Calculated properties

When LiBF4·H2O (space group #52) is calculated with DFT-r2SCAN, the ΔHf is -2.48 eV per atom. We ran DFT-r2SCAN on CaIrPdSn2 (space group #129) and found that its ΔHf is -0.61 eV per atom. When C13H11N (space group Pc) is calculated with r2SCAN+rVV10, the ΔHf is 0.02 eV per atom. We ran DFT-r2SCAN on BaFe2GeN2 (space group #11) and found that its ΔHf is -0.33 eV per atom. We ran DFT-r2SCAN on YCuSi (space group #187) and found that its ΔHf is -0.71 eV per atom. We ran DFT-r2SCAN on Zr2Ni3 (space group Fdd2) and found that its ΔHf is -0.40 eV per atom. When CoAuS2 (space group #194) is calculated with DFT-r2SCAN, the ΔHf is -0.44 eV per atom. We ran DFT-r2SCAN on Hf3CoIn (space group #11) and found that its ΔHf is -0.19 eV per atom.